At the DFT (r2SCAN) level, KTaSb$_2$O$_6$ (space group Pa$\bar{3}$) shows a volume per atom of 17 Å3/atom.
According to DFT (r2SCAN), Tl$_2$AgBrCl$_2$ (space group P1) has a volume per atom of 28 Å3/atom.